| Formula | System | Method | Remark | Ea relative to separately adsorbed reactants [eV] |
|---|---|---|---|---|
| the reaction BH3* + Cl* → BH2* + HCl* on Ir(111) precovered with 7.8 Cl per nm² | 1.03 nm² cell | rev-vdW-DF2 | this method missed its lab check on clean surfaces' barriers; the layer rearranges into a higher form than its reference, and a lower one may exist; the search may have missed a lower arrangement of the layer; further bonds break past the saddle | 0.88 |
| reaction Rh(cod)(Cp)* + O* → Rh(Cp)* + cyclo[CH(O)CH2CH2CHCHCH2CH2CH]* on Rh(211) precovered with 7.9 O per nm² | 1.78 nm² cell, cod: 1,5-cyclooctadiene | r2SCAN+rVV10//rev-vdW-DF2 | the same calculation in rev-vdW-DF2 missed its lab check on clean surfaces' barriers; the surface itself rearranges; the layer rearranges into a higher form than its reference, and a lower one may exist; an adsorbate's ring lies on the surface, and has nearly left its metal; the barrier may be too high, as the path starts above the reactants' lowest state; the barrier may be too low, as DFT didn't follow the whole path; DFT didn't follow the whole path; the slab's lower magnetic state isn't used | 2.11 |